Compound; System; Theory; Remark; Result
GaN; scandium at the gallium position neighboring lithium at the gallium position, spin magnetic moments of 1 and 0 μB in charge states -1 and -2, respectively; r²SCAN + one-dimensional multiphonon theory with HSE06 coupling; "from an extrapolated curve; other routes probably dominate; near or past the s-wave limit, so it only shows fast capture; such values missed their lab check badly, and real capture can be far faster"; direct nonradiative multiphonon hole capture cross section at T = 300 K, initial charge state -2 7.3e-14 cm²
ferroelectric orthorhombic HfO₂; carbon at the oxygen position, oxygen site having 4 hafnium neighbours, mean distance 2.18 Å, excess of spin-up over spin-down worth 0 μB at charge +2 and 1 μB at charge +1, charge +2 relaxed to a metastable form; HISS + one-dimensional multiphonon theory with HSE06 coupling; "from an extrapolated curve; other routes probably dominate; depends on where the coupling is taken; such values missed their lab check badly, and real capture can be far faster"; electron-capture cross section of the +2 charge state at 300 K, direct multiphonon process 6.8e-23 cm²